Computed values

Compound & Space group & Theory & Result \\
\hline
AuGa$_3$Nb$_{12}$ & Pmmm, #47 & r2SCAN meta-GGA & Nb 4d partial density of states at the Fermi level per eV per Nb atom 1.57; Au 5d partial density of states at the Fermi level per eV per Au atom 0.34; Ga 4s partial density of states at the Fermi level per eV per Ga atom 0.045; Ga 4p partial density of states at the Fermi level per eV per Ga atom 0.38 \\
CaFeIn5 & P4/mmm & r2SCAN meta-GGA & Ca 3d partial density of states at the Fermi level per eV per Ca atom 0.31; Fe 3d partial density of states at the Fermi level per eV per Fe atom 1.08; In 5s partial density of states at the Fermi level per eV per In atom 0.071; In 5p partial density of states at the Fermi level per eV per In atom 0.27 \\
ordered Rh$_2$ZnSn$_{0.5}$Ge$_{0.5}$ & P4/mmm, #123 & r2SCAN meta-GGA & Rh 4d partial density of states at the Fermi level per eV per Rh atom 0.38; Zn 3d partial density of states at the Fermi level per eV per Zn atom 0.009; Sn 5s partial density of states at the Fermi level per eV per Sn atom 0.033; Sn 5p partial density of states at the Fermi level per eV per Sn atom 0.23; Ge 4s partial density of states at the Fermi level per eV per Ge atom 0.056; Ge 4p partial density of states at the Fermi level per eV per Ge atom 0.18 \\
GeRu$_2$V & Fm$\bar{3}$m, #225 & r2SCAN meta-GGA & Ru 4d partial density of states at the Fermi level per eV per Ru atom 0.20; V 3d partial density of states at the Fermi level per eV per V atom 2.03; Ge 4s partial density of states at the Fermi level per eV per Ge atom 0.061; Ge 4p partial density of states at the Fermi level per eV per Ge atom 0.063 \\
ordered BaZn$_2$Sn$_{0.5}$Si$_{1.5}$ & P4mm, #99 & r2SCAN meta-GGA & Ba 5d partial density of states at the Fermi level per eV per Ba atom 0.14; Zn 3d partial density of states at the Fermi level per eV per Zn atom 0.006; Sn 5s partial density of states at the Fermi level per eV per Sn atom 0.011; Sn 5p partial density of states at the Fermi level per eV per Sn atom 0.25; Si 3p partial density of states at the Fermi level per eV per Si atom 0.18 \\
Mg$_2$Pt$_9$Sn & P4/mmm, #123 & r2SCAN meta-GGA & Pt 5d partial density of states at the Fermi level per eV per Pt atom 0.79; Sn 5s partial density of states at the Fermi level per eV per Sn atom 0.14; Sn 5p partial density of states at the Fermi level per eV per Sn atom 0.19 \\
Ge$_2$Nb$_3$ & P4/mbm, #127 & r2SCAN meta-GGA & Nb 4d partial density of states at the Fermi level per eV per Nb atom 0.90; Ge 4s partial density of states at the Fermi level per eV per Ge atom 0.009; Ge 4p partial density of states at the Fermi level per eV per Ge atom 0.11 \\
F$_5$HgRa & Immm, #71 & r2SCAN meta-GGA & Ra 6d partial density of states at the Fermi level per eV per Ra atom 0.020; Hg 5d partial density of states at the Fermi level per eV per Hg atom 0.54; F 2p partial density of states at the Fermi level per eV per F atom 0.21 \\
Ca$_3$Mg$_2$Zn$_2$ & C2/m, #12 & r2SCAN meta-GGA & Ca 3d partial density of states at the Fermi level per eV per Ca atom 0.73; Zn 3d partial density of states at the Fermi level per eV per Zn atom 0.006 \\
CuSnTi & P6$_3$/mmc, #194 & r2SCAN meta-GGA & Ti 3d partial density of states at the Fermi level per eV per Ti atom 0.85; Cu 3d partial density of states at the Fermi level per eV per Cu atom 0.064; Sn 5s partial density of states at the Fermi level per eV per Sn atom 0.005; Sn 5p partial density of states at the Fermi level per eV per Sn atom 0.065 \\
Ba$_4$Bi$_3$FeO$_{12}$ & Im$\bar{3}$m, #229 & r2SCAN+U & Ba 5d partial density of states at the Fermi level per eV per Ba atom 0.002; Bi 6s partial density of states at the Fermi level per eV per Bi atom 0.18; Bi 6p partial density of states at the Fermi level per eV per Bi atom 0.035; Fe 3d partial density of states at the Fermi level per eV per Fe atom 0.19; O 2p partial density of states at the Fermi level per eV per O atom 0.10 \\
ordered Ba$_{0.5}$Sr$_{0.125}$Ca$_{0.375}$ & Pmn2$_1$, #31 & r2SCAN meta-GGA & Ba 5d partial density of states at the Fermi level per eV per Ba atom 0.41; Sr 4d partial density of states at the Fermi level per eV per Sr atom 0.30; Ca 3d partial density of states at the Fermi level per eV per Ca atom 0.21 \\